Task: estimate the r2SCAN+rVV10 result for P21/c Hf$_{0.5}$Zr$_{0.5}$O$_2$ with 6.25% of the cations replaced by Ca, charge-balanced by O vacancies at 3.12% site concentration (ε$_{xx}$ = ε$_{yy}$ = -2% referred to the polar phase's (001) plane, this phase's own lowest-energy orientation, one SQS realization, Hf$_{15}$Zr$_{15}$Ca$_2$O$_{62}$) (remark: not checked against measurements).
Answer: film energy relative to the polar orthorhombic phase (Pca2_1) film -11.7 meV per formula unit

Task: estimate the HSE06 on r2SCAN+rVV10 geometries result for antipolar orthorhombic (Pbca) HfO2 with Gd on 6.25% of the cation sites and compensating vacancies on 1.56% of the O sites (clamped to the polar phase's (111) plane at -1% biaxial strain, in its own lowest orientation, one quasi-random Hf30Gd2O63 cell) (remark: not checked against measurements).
Answer: film energy relative to the polar orthorhombic phase (Pca2_1) film -11.1 meV per formula unit

Q: What does HSE06 on r2SCAN+rVV10 geometries give for t-phase ZrO$_2$ (space group P42/nmc) with 6.25 cation% Sn (ε$_{xx}$ = ε$_{yy}$ = -2% referred to the polar phase's (111) plane, this phase's own lowest-energy orientation, one SQS realization, Zr$_{30}$Sn$_2$O$_{64}$) (remark: the same calculation in r2SCAN+rVV10 missed its lab check)?
A: The film energy relative to the polar orthorhombic phase (Pca2_1) film is 3.1 meV per formula unit.

Q: What does HSE06 on r2SCAN+rVV10 geometries give for P21/c Hf$_{0.5}$Zr$_{0.5}$O$_2$ with 6.25% of the cations replaced by Er, charge-balanced by O vacancies at 1.56% site concentration (ε$_{xx}$ = ε$_{yy}$ = 0% referred to the polar phase's (111) plane, this phase's own lowest-energy orientation, one SQS realization, Hf$_{15}$Zr$_{15}$Er$_2$O$_{63}$) (remark: not checked against measurements; the monoclinic phase is strongly distorted)?
A: The film energy relative to the polar orthorhombic phase (Pca2_1) film is 15.2 meV per formula unit.

Q: What does DFT-PBEsol give for polar orthorhombic (Pca21) HfO$_2$ with Y on 6.25% of the cation sites and compensating vacancies on 1.56% of the O sites (ε$_{xx}$ = ε$_{yy}$ = +1% referred to the polar phase's (001) plane, this phase's own lowest-energy orientation, one SQS realization, Hf$_{30}$Y$_2$O$_{63}$) (remark: not checked against measurements)?
A: The film energy relative to the polar orthorhombic phase (Pca2_1) film is -5.4 meV per formula unit.

Q: What does DFT (LDA) give for polar orthorhombic (Pca21) HfO2 with Y on 6.25% of the cation sites and Ta on 6.25% of the cation sites (clamped to the polar phase's (001) plane at -2% biaxial strain, in its own lowest orientation, one quasi-random Hf28Y2Ta2O64 cell) (remark: not checked against measurements)?
A: The film energy relative to the polar orthorhombic phase (Pca2_1) film is -24.2 meV per formula unit.

Q: What does DFT-PBEsol give for antipolar orthorhombic Pbca ZrO$_2$ with a lanthanum cation fraction of 6.25% and a compensating oxygen-vacancy concentration of 1.56% of O sites (ε$_{xx}$ = ε$_{yy}$ = +2% referred to the polar phase's (001) plane, this phase's own lowest-energy orientation, one SQS realization, Zr$_{30}$La$_2$O$_{63}$) (remark: not checked against measurements)?
A: The film energy relative to the polar orthorhombic phase (Pca2_1) film is -12.2 meV per formula unit.

Task: estimate the DFT-PBEsol result for Pca2₁ Hf$_{0.5}$Zr$_{0.5}$O$_2$ (ε$_{xx}$ = ε$_{yy}$ = +2% referred to the polar phase's (101) plane, this phase's own lowest-energy orientation, one SQS realization, Hf$_{16}$Zr$_{16}$O$_{64}$) (remark: not checked against measurements).
Answer: film energy relative to the polar orthorhombic phase (Pca2_1) film 0.0 meV per formula unit

Task: estimate the r2SCAN+rVV10 result for non-polar orthorhombic (Pbcn) HfO2 with La on 6.25% of the cation sites and Nb on 6.25% of the cation sites (clamped to the polar phase's (001) plane at 0% biaxial strain, in its own lowest orientation, one quasi-random Hf28La2Nb2O64 cell) (remark: not checked against measurements).
Answer: film energy relative to the polar orthorhombic phase (Pca2_1) film 68.5 meV per formula unit

Task: estimate the DFT-PBEsol result for polar orthorhombic (Pca21) ZrO2 with Ga on 6.25% of the cation sites and compensating vacancies on 1.56% of the O sites (clamped to the polar phase's (001) plane at -2% biaxial strain, in its own lowest orientation, one quasi-random Zr30Ga2O63 cell) (remark: not checked against measurements).
Answer: film energy relative to the polar orthorhombic phase (Pca2_1) film -19.7 meV per formula unit

Task: estimate the HSE06 on r2SCAN+rVV10 geometries result for P21/c Hf$_{0.5}$Zr$_{0.5}$O$_2$ with 12.5% of the cations replaced by Sc, charge-balanced by O vacancies at 3.12% site concentration (ε$_{xx}$ = ε$_{yy}$ = 0% referred to the polar phase's (001) plane, this phase's own lowest-energy orientation, one SQS realization, Hf$_{14}$Zr$_{14}$Sc$_4$O$_{62}$) (remark: not checked against measurements).
Answer: film energy relative to the polar orthorhombic phase (Pca2_1) film -47.8 meV per formula unit

Task: estimate the DFT-PBEsol result for N-doped antipolar Pbca ZrO$_2$ (3.12% of anion sites) with charge-compensating vacancies on 1.56% of the O sites (constrained to polar-phase (001) (ε$_{biaxial}$ = -2%), own most stable orientation, Zr$_{32}$O$_{61}$N$_2$ per cell) (remark: not checked against measurements).
Answer: film energy relative to the polar orthorhombic phase (Pca2_1) film -38.9 meV per formula unit

Task: estimate the r2SCAN+rVV10 result for antipolar orthorhombic (Pbca) HfO2 with La on 6.25% of the cation sites and compensating vacancies on 1.56% of the O sites (clamped to the polar phase's (111) plane at 0% biaxial strain, in its own lowest orientation, one quasi-random Hf30La2O63 cell) (remark: not checked against measurements).
Answer: film energy relative to the polar orthorhombic phase (Pca2_1) film -11.5 meV per formula unit

Q: What does DFT (LDA) give for P21/c Hf$_{0.5}$Zr$_{0.5}$O$_2$ with 6.25% of the cations replaced by Al and 6.25% by Ta (ε$_{xx}$ = ε$_{yy}$ = 0% referred to the polar phase's (001) plane, this phase's own lowest-energy orientation, one SQS realization, Hf$_{14}$Zr$_{14}$Al$_2$Ta$_2$O$_{64}$) (remark: not checked against measurements)?
A: The film energy relative to the polar orthorhombic phase (Pca2_1) film is -32.7 meV per formula unit.

Q: What does DFT-PBEsol give for antipolar orthorhombic Pbca Hf$_{0.5}$Zr$_{0.5}$O$_2$ with a zinc cation fraction of 3.12% and a compensating oxygen-vacancy concentration of 1.56% of O sites (ε$_{xx}$ = ε$_{yy}$ = 0% referred to the polar phase's (001) plane, this phase's own lowest-energy orientation, one SQS realization, Zr$_{16}$Hf$_{15}$ZnO$_{63}$) (remark: not checked against measurements)?
A: The film energy relative to the polar orthorhombic phase (Pca2_1) film is -8.1 meV per formula unit.

Q: What does DFT-PBEsol give for polar orthorhombic (Pca21) ZrO$_2$ with Be on 3.12% of the cation sites and compensating vacancies on 1.56% of the O sites (ε$_{xx}$ = ε$_{yy}$ = -2% referred to the polar phase's (001) plane, this phase's own lowest-energy orientation, one SQS realization, Zr$_{31}$BeO$_{63}$) (remark: not checked against measurements)?
A: The film energy relative to the polar orthorhombic phase (Pca2_1) film is -20.5 meV per formula unit.

Task: estimate the DFT-r2SCAN result for antipolar orthorhombic (Pbca) HfO2 with Mg on 6.25% of the cation sites and compensating vacancies on 3.12% of the O sites (clamped to the polar phase's (111) plane at +2% biaxial strain, in its own lowest orientation, one quasi-random Hf30Mg2O62 cell) (remark: not checked against measurements).
Answer: film energy relative to the polar orthorhombic phase (Pca2_1) film 2.9 meV per formula unit

Q: What does HSE06 on r2SCAN+rVV10 geometries give for antipolar orthorhombic Pbca HfO$_2$ with a strontium cation fraction of 6.25% and a compensating oxygen-vacancy concentration of 3.12% of O sites (ε$_{xx}$ = ε$_{yy}$ = +2% referred to the polar phase's (111) plane, this phase's own lowest-energy orientation, one SQS realization, Hf$_{30}$Sr$_2$O$_{62}$) (remark: not checked against measurements; the polar phase is strongly distorted)?
A: The film energy relative to the polar orthorhombic phase (Pca2_1) film is -10.2 meV per formula unit.

Q: What does DFT-r2SCAN give for monoclinic (P21/c) HfO2 with Sn on 6.25% of the cation sites (clamped to the polar phase's (111) plane at 0% biaxial strain, in its own lowest orientation, one quasi-random Hf30Sn2O64 cell) (remark: not checked against measurements; the monoclinic phase is strongly distorted)?
A: The film energy relative to the polar orthorhombic phase (Pca2_1) film is 8.6 meV per formula unit.

Task: estimate the DFT (LDA) result for tetragonal (P42/nmc) ZrO2 with Sr on 6.25% of the cation sites and compensating vacancies on 3.12% of the O sites (clamped to the polar phase's (111) plane at 0% biaxial strain, in its own lowest orientation, one quasi-random Zr30Sr2O62 cell) (remark: the same calculation in r2SCAN+rVV10 missed its lab check).
Answer: film energy relative to the polar orthorhombic phase (Pca2_1) film -28.2 meV per formula unit

Q: What does DFT-PBEsol give for ZrO$_2$ + 12.5 at.% Ti (cation basis), orthorhombic Pbca, antipolar (ε$_{xx}$ = ε$_{yy}$ = +2% referred to the polar phase's (001) plane, this phase's own lowest-energy orientation, one SQS realization, Zr$_{28}$Ti$_4$O$_{64}$) (remark: not checked against measurements)?
A: The film energy relative to the polar orthorhombic phase (Pca2_1) film is 1.8 meV per formula unit.

Q: What does DFT (LDA) give for Hf$_{0.5}$Zr$_{0.5}$O$_2$ in the polar orthorhombic phase (space group Pca2_1, No. 29) with uncompensated V_O on 1.56% of O sites (ε$_{xx}$ = ε$_{yy}$ = 0% referred to the polar phase's (001) plane, this phase's own lowest-energy orientation, one SQS realization, Hf$_{16}$Zr$_{16}$O$_{63}$) (remark: not checked against measurements)?
A: The film energy relative to the polar orthorhombic phase (Pca2_1) film is 0.0 meV per formula unit.

Q: What does DFT-PBEsol give for antipolar orthorhombic Pbca HfO$_2$ with a neodymium cation fraction of 6.25% and a compensating oxygen-vacancy concentration of 1.56% of O sites (ε$_{xx}$ = ε$_{yy}$ = -2% referred to the polar phase's (111) plane, this phase's own lowest-energy orientation, one SQS realization, Hf$_{30}$Nd$_2$O$_{63}$) (remark: not checked against measurements)?
A: The film energy relative to the polar orthorhombic phase (Pca2_1) film is -7.6 meV per formula unit.

Q: What does DFT-PBEsol give for Gd-doped tetragonal (P42/nmc) Hf$_{0.5}$Zr$_{0.5}$O$_2$ with Gd on 12.5% of cation sites and compensating vacancies on 3.12% of O sites (ε$_{xx}$ = ε$_{yy}$ = -2% referred to the polar phase's (001) plane, this phase's own lowest-energy orientation, one SQS realization, Hf$_{14}$Zr$_{14}$Gd$_4$O$_{62}$) (remark: the same calculation in r2SCAN+rVV10 missed its lab check; the tetragonal cell is distorted, and is tetragonal only on average; nearer to cubic than to tetragonal)?
A: The film energy relative to the polar orthorhombic phase (Pca2_1) film is -33.8 meV per formula unit.

Task: estimate the DFT (LDA) result for Y-doped tetragonal (P42/nmc) HfO$_2$ with Y on 12.5% of cation sites and compensating vacancies on 3.12% of O sites (ε$_{xx}$ = ε$_{yy}$ = +2% referred to the polar phase's (111) plane, this phase's own lowest-energy orientation, one SQS realization, Hf$_{28}$Y$_4$O$_{62}$) (remark: the same calculation in r2SCAN+rVV10 missed its lab check; the tetragonal cell is distorted, and is tetragonal only on average).
Answer: film energy relative to the polar orthorhombic phase (Pca2_1) film -19.0 meV per formula unit

Q: What does DFT-r2SCAN give for Sn-substituted Hf$_{0.5}$Zr$_{0.5}$O$_2$ (monoclinic, P21/c) with a Sn cation fraction of 6.25% (ε$_{xx}$ = ε$_{yy}$ = -2% referred to the polar phase's (001) plane, this phase's own lowest-energy orientation, one SQS realization, Hf$_{15}$Zr$_{15}$Sn$_2$O$_{64}$) (remark: not checked against measurements)?
A: The film energy relative to the polar orthorhombic phase (Pca2_1) film is -43.5 meV per formula unit.

Task: estimate the DFT-PBEsol result for t-phase ZrO$_2$ (space group P42/nmc) with 12.5 cation% Ce (ε$_{xx}$ = ε$_{yy}$ = +2% referred to the polar phase's (111) plane, this phase's own lowest-energy orientation, one SQS realization, Zr$_{28}$Ce$_4$O$_{64}$) (remark: the same calculation in r2SCAN+rVV10 missed its lab check; the tetragonal cell is distorted, and is tetragonal only on average).
Answer: film energy relative to the polar orthorhombic phase (Pca2_1) film -0.9 meV per formula unit

Q: What does DFT (LDA) give for antipolar orthorhombic (Pbca) Hf0.5Zr0.5O2 with La on 6.25% of the cation sites and Ta on 6.25% of the cation sites (clamped to the polar phase's (001) plane at 0% biaxial strain, in its own lowest orientation, one quasi-random Hf14Zr14La2Ta2O64 cell) (remark: not checked against measurements)?
A: The film energy relative to the polar orthorhombic phase (Pca2_1) film is -14.4 meV per formula unit.

Task: estimate the HSE06 on r2SCAN+rVV10 geometries result for monoclinic (P21/c) HfO2 with Al on 12.5% of the cation sites and compensating vacancies on 3.12% of the O sites (clamped to the polar phase's (001) plane at 0% biaxial strain, in its own lowest orientation, one quasi-random Hf28Al4O62 cell) (remark: not checked against measurements; a more distorted form of the stress-free polar phase is lower).
Answer: film energy relative to the polar orthorhombic phase (Pca2_1) film -57.4 meV per formula unit